Simulation summary

HISS predicts that an O vacancy with 2 Al in place of Hf and Zr beside it near the interface of orthorhombic Hf0.5Zr0.5O2(100) on amorphous SiO2 (0.3 Å deep in the o-phase Hf0.5Zr0.5O2, relative to interface 1) (remark: one site in one model; a hybrid's energy for a metal is a doubtful reference; not checked against measurements) has a passivation reaction energy (negative if exothermic) exchanging atoms with fcc Al, hcp Hf and hcp Zr (Fermi level at mid-gap of orthorhombic Hf0.5Zr0.5O2) of 5.02 eV.